compound & symmetry & case & functional & remark & result & lab value \\
\hline
Pb4CdS5 & Immm & neutral Pb antisite on the S site (PbS) (site 1 of 3), 30-atom cell, chemical potentials of the pure elements & optB88-vdW & doubtful: it includes the strain energy of another functional's geometry & E_f 3.90 eV & - \\
TaNb15 & Cmmm & - & PBEsol & - & average DOS within approximately ±0.4 eV of the Fermi level 1.395 states/eV per atom & - \\
Zr3Nb2N5(100) slab & C2/m & 13.8-Å-thick slab & BEEF-vdW & - & WF 4.72 eV & - \\
Sc4GeAs2Se & P2/m & substitutional Ti impurity at the Sc site (TiSc) (next to 3 As, 1 Ge and 2 Se), 12.5% Ti-doped & PBEsol & - & average DOS within approximately ±0.4 eV of the Fermi level 0.318 states/eV per atom & - \\
PuOF & P4/nmm & - & BEEF-vdW & doubtful & calculated energy gap 0.00 eV & - \\
YOCl & R-3m & N substituting for O, 1 in 8 & rVV10 & - & total magnetization of the cell 1 μ_B; maximum atom-resolved spin moment 0.659 μ_B & - \\
In4AlN5 & R3m & substitutional Se impurity at the N site (SeN) (site 5 of 5), substitution level 1/15 & r2SCAN+rVV10 & - & calculated E_LUMO − E_HOMO 0.000 eV & - \\
MgSi2O5(001) slab & Cmcm & 19.2-Å-thick slab & MS0 & - & calculated energy gap 4.11 eV & - \\
FePSe(001) slab & P21/c & 10.6-Å-thick slab & HSE06 & - & conduction band minimum below the vacuum level 4.62 eV & - \\
MnFe2Ni & P-6m2 & neutral Mn vacancy (VMn), 36 atoms per supercell & r²SCAN & doubtful & total magnetization of the cell 86.32 μ_B & - \\
Ag4Al3 & I4mm & - & r²SCAN & - & lattice parameter a 2.853 Å; lattice parameter c 28.61 Å & - \\
BaEuFe2O5 & P4/mmm & neutral Fe vacancy (VFe), 36-atom cell, chemical potentials of the pure elements & PBEsol & not the ground state & E_f 0.99 eV & - \\
Zn3Mo2O9 & P21/m & - & M06-SX & - & calculated max. energy gap near E_F 5.098 eV; calculated E_LUMO − E_HOMO 5.098 eV & - \\
SrCa5Ag6 & P2/m & neutral Ca vacancy (VCa) (site 1 of 3), 24-atom cell, chemical potentials of the pure elements & HSE06 & doubtful: it includes the strain energy of another functional's geometry & E_f 0.44 eV & - \\
Au5Ag7 & Pmm2 & - & r²SCAN & - & average DOS within approximately ±0.4 eV of the Fermi level 0.259 states/eV per atom & - \\
Sn2AsTe & R3m & substitutional Ge impurity at the As site (GeAs), substitution level 1/7 & HSE06 & - & average DOS within approximately ±0.4 eV of the Fermi level 0.373 states/eV per atom & - \\
LiAlP2S6 & - & substitutional Pb impurity at the P site (PbP) in a sheet, substitution level 1/8 & MS0 & - & conduction band minimum below the vacuum level 6.16 eV & - \\
KAuSe(010) slab & Cmcm & 12.2-Å-thick slab & PET-OMAD-S (machine-learned potential) & - & surface energy 0.21 J/m2 & - \\
Sr2Ni4Mg5Zn & Cmmm & - & AM05 & doubtful: it includes the strain energy of another functional's geometry & E_f -0.01 eV/atom & - \\
CeCoGe3(100) slab & I4mm & 4.3-Å-thick slab & optPBE-vdW & - & calculated energy gap 0.00 eV & bulk CeCoGe3 (BaNiSn3 type, I4mm): band gap = 0 eV (a metal, no gap) \\
alpha-FeSi2 & - & substitutional Rh impurity at the Si site (RhSi), substitution level 1/16 & revTPSS & - & average DOS within approximately ±0.4 eV of the Fermi level 0.374 states/eV per atom & - \\
Rb5NaO2Te & P4/mmm & neutral O vacancy (VO), 36-atom cell, chemical potentials of the pure elements & r²SCAN & - & E_f 2.98 eV & - \\
Be3Se2S & C2/m & - & LDA & - & calculated energy gap 2.91 eV & - \\
Fr2MgSe2 & Ibam & - & PBEsol & - & effective mass of electrons 0.20 m0 & - \\
Al4P3As & P3m1 & - & LDA & - & calculated lowest direct band-gap energy E_dir 1.904 eV & - \\
tavorite-type LiFeSO4F & - & neutral S vacancy (VS), 32 atoms per supercell & r²SCAN & doubtful & average displacement of first-nearest-neighbor atoms away from the defect site 0.106 Å; largest displacement of a host atom 2.280 Å & - \\
Cu7P & Fm-3m & neutral Cu vacancy (VCu) (next to 10 Cu and 2 P), phosphorus-rich, 32 atoms/cell & WC & doubtful: it includes the strain energy of another functional's geometry & E_f 0.68 eV & - \\
Sr3InAlSi2(100) slab & Imm2 & 8.5-Å-thick slab & HSE12 & - & WF 3.25 eV & - \\
Sr2RuGa & R3m & substitutional Al impurity at the Ga site (AlGa), 14.3% Al-doped & r2SCAN+D3(BJ)-ATM & - & average DOS within approximately ±0.4 eV of the Fermi level 0.651 states/eV per atom & - \\
Mo3Co2PtAl2 & Pm & neutral Al antisite on the Pt site (AlPt), 32-atom cell, chemical potentials of the pure elements & r²SCAN & doubtful: the cell isn't fully relaxed & E_f -0.36 eV & - \\
BaAg6P2 & P4/mmm & neutral P vacancy (VP), 36-atom cell, chemical potentials of the pure elements & r2SCAN+SOC & doubtful: it includes the strain energy of another functional's geometry & E_f 0.84 eV & - \\
WCoGe & Pnma & - & PBEsol & - & E_f -0.08 eV/atom & - \\